Calculations on In (#63) with r2SCAN (remark: doubtful) yield a mean Fermi velocity ⟨v_F⟩ of 13.96 10⁵ m/s.
Calculations on Ti2Zr2GeSi (#99) ((001) plane strained biaxially by +2%, remaining dimensions unchanged) with HSE06 yield a computed bandgap energy of 0.00 eV.
Calculations on Ga4InP2As3 (#160) ((0001) plane strained biaxially by +2.4%, remaining dimensions unchanged) with r2SCAN yield a computed bandgap energy of 0.71 eV.
With PBEsol, we obtain for PbCs2Cl2At2 (#139) (-2% uniaxial deformation along [110]) (remark: without LO-TO splitting) a highest phonon wavenumber at q = 0 (without LO–TO splitting) of 141 cm-1.
With PBEsol, we obtain for SrBa3 (#225) an intrinsic resistivity at 300 K of 50.0 micro-ohm cm.
Calculations on ZnMgCd4Se5Te (#8) (biaxial ε_∥ = -1%, (001) plane) with HSE06 (remark: without LO-TO splitting) yield a highest phonon wavenumber at q = 0 (without LO–TO splitting) of 298 cm-1.
With r2SCAN, we obtain for MoC (#63) (at p = 12 GPa) (remark: without LO-TO splitting) a highest phonon wavenumber at q = 0 (without LO–TO splitting) of 565 cm-1.
With HSE06, we obtain for Ca3Mg2Cu2P4 (P-3m1) a C13 of 31.22 GPa, a C33 of 104.7 GPa, a C44 of 45.91 GPa, a Poisson's ratio from the Hill-averaged bulk and shear moduli of 0.208, a longitudinal acoustic velocity (polycrystalline average) of 6.469 km/s and a speed of sound (shear waves, polycrystal) of 3.928 km/s.
Calculations on GaIrMgSr (#160) with r2SCAN yield an intrinsic resistivity at 300 K of 30.7 micro-ohm cm.
With r2SCAN, we obtain for SnSi7 (Pm) an atomic volume of 21.7 Å3/atom.
Calculations on Pd3Ge (#221) with HSE06 yield a DOS within ~0.2 eV of E_F of 0.234 states/eV per atom and a mean Fermi velocity ⟨v_F⟩ of 2.803 10⁵ m/s.
Calculations on TaNbAsBi (#7) with PET-OMAD-S (machine-learned potential) yield a softest optical mode frequency at q = 0 (negative if unstable) of 59.17 cm-1.
With PBEsol, we obtain for Al3As2N (#36) a longitudinal acoustic velocity (polycrystalline average) of 6.613 km/s, a speed of sound (shear waves, polycrystal) of 3.618 km/s and a Debye temperature from elastic constants of 462.2 K.
With PET-OMAD-S (machine-learned potential), we obtain for NaLiCs2S2 (C2/m) a softest optical mode frequency at q = 0 (negative if unstable) of 40.67 cm-1.
Calculations on AgKC2 (#123) with optB86b-vdW yield an atomic volume of 23.5 Å3/atom.
With r2SCAN, we obtain for Sr3Ca3As4P2 (#189) a crystallographic density D_x of 3.709 g/cm3, a ⟨d_NN⟩ of 2.775 Å, a cell parameter a of 8.032 Å, a unit-cell edge length c of 5.968 Å and a ⟨d_NN⟩ (Ca site, 6-fold coordination) of 3.070 Å.
With optB88-vdW, we obtain for AlTi3Co4 (#229) (lattice fixed to that of Co4Ti3Fe) a computed bandgap energy of 0.00 eV.
Calculations on BiOsBa2O6 (#148) (uniaxially strained by +1.5% along [1-100], zero transverse strain) with B3LYP (remark: not the ground state) yield a largest local spin magnetic moment μ_spin of 1.692 μB, a strain energy of 2.066 meV/atom and a σ_uniaxial (tensile > 0) of 2.814 GPa.
With PBEsol, we obtain for Al4AsSb3 (#160) a bulk modulus B_0 of 57 GPa.
With PBEsol, we obtain for Zn2CdSe3 (#44) a computed smallest direct gap of 0.872 eV.
Calculations on Pb3Sn2Si3 (#35) (biaxial ε_∥ = +1%, (001) plane) with r2SCAN yield an atomic volume of 31.3 Å3/atom.
Calculations on K3SH (#221) with LDA yield a Poisson's ratio from the Hill-averaged bulk and shear moduli of 0.211, a longitudinal acoustic velocity (polycrystalline average) of 4.630 km/s, a speed of sound (shear waves, polycrystal) of 2.801 km/s and a Debye temperature from elastic constants of 323.1 K.
Calculations on Ga2AlN2P (Imm2) (+1.6% biaxial strain in the (001) plane) with r2SCAN0 yield a computed bandgap energy of 2.12 eV.
Calculations on Ga2AlNO7 (#8) with optB88-vdW yield a harmonic mean of the directional hole effective masses of 2.710 m_0.
With r2SCAN+rVV10, we obtain for GaPd2MgSr (#119) a computed bandgap energy of 0.00 eV.
With LDA, we obtain for MgHf3N4 (Pm-3m) a softest optical mode frequency at q = 0 (negative if unstable) of 143.4 cm-1.
With PBEsol, we obtain for AuNiCa (#74) an intrinsic resistivity at 300 K of 15.8 micro-ohm cm.
Calculations on A15 V3Sb with PBEsol+DMFT yield a computed bandgap energy of 0.00 eV. As measured, V3Sb (Pm-3n) has a band gap of 0 eV (A15, a metal, no gap).
Calculations on BiBa2Br (#12) with PBEsol (remark: doubtful) yield a static relative permittivity of 17.7.
With r2SCAN, we obtain for Al2RuHf (#119) an atomic volume of 15.6 Å3/atom.
With HSE06, we obtain for Zn2Pt2Ba (#139) (at p = 3 GPa) a DOS within ~0.2 eV of E_F of 0.274 states/eV per atom.
Calculations on Sn4NiPd (#123) (at p = 6 GPa) with PBEsol yield a DOS within ~0.2 eV of E_F of 0.403 states/eV per atom.